First-principles data

Na2BrF (space group P4/mmm) by PBEsol+D3(BJ) → volume 19 Å³ per atom
ScAlN2 (space group P4/mmm), +1.6% biaxial strain in the (001) plane by PBEsol → volume 10 Å³ per atom
CdYZn4 (space group P6/mmm) by r²SCAN → resistivity from phonons at 300 K (in the basal plane) 20.33 μΩ cm, resistivity from phonons at 300 K (along c) 29.22 μΩ cm, electron-phonon coupling constant λ 0.677, electrons' mean free path at 300 K 5.667 nm
LaZnGa (space group Ima2) by rev-vdW-DF2 → density of states within about 0.2 eV of the Fermi level 0.506 states/eV per atom
CoCuAl (space group I4mm), uniaxial [110] strain of -3.6% by PBEsol → density of states within about 0.2 eV of the Fermi level 0.573 states/eV per atom, mean Fermi velocity 3.414 10⁵ m/s, Drude plasma energy (mean over directions) 4.518 eV, resistivity times mean free path, ρλ (mean over directions) 11.05 10⁻¹⁶ Ω m², energy relative to the unstrained cell 9.359 meV/atom, uniaxial stress, positive in tension -6.876 GPa
Cd6S5Se (space group Pmm2) by r²SCAN+D4 (remark: doubtful: it includes the strain energy of another functional's geometry) → formation energy -0.8 eV per atom
ScInGaN3 (space group P3m1) by HSE06 → theoretical band gap 2.8 eV
LaPt2AgSi2 (space group P-3m1) by r²SCAN → resistivity times mean free path, ρλ (along c) 26.12 10⁻¹⁶ Ω m²